DFT results

[HSE06-D3(BJ)//r2SCAN+rVV10] (-111) surface of β-ZrF4, ligand transfer F* + BCl3 → Cl* + BFCl2, which hands Cl to a top Zr atom (originally bonded to 6 F), cell area 1.80 nm² (remark: r2SCAN+rVV10 missed its lab check on barriers): activation energy Ea, referenced to the adsorbed state = 0.52 eV, apparent activation barrier relative to the separated reactants = -0.02 eV, reverse barrier height referenced to the adsorbed products = 0.77 eV, effective barrier including desorption, defined as the largest rise from any state to a later state = 0.52 eV
[HSE06-D3(BJ)//r2SCAN+rVV10] OH-terminated amorphous SiO2 (4.1 OH/nm²), reaction O-H* + SiMe3(NEt2) → O-SiMe3* + HNEt2 (first ligand exchange), surface supercell of 1.45 nm² (remark: r2SCAN+rVV10 missed its lab check on barriers; a higher saddle may lie on the way; one patch of a glass that a learned potential made; the reference surface relaxed to a lower form; the saddle covers only a later part of the step): forward barrier from the beginning of the reaction path = 0.64 eV, relative energy of the transition state (zero = separated reactants) = -0.68 eV, Eb,rev referenced to the adsorbed products = 0.99 eV, energetic span of the reaction path, desorption included (largest rise from any state to a later one) = 0.64 eV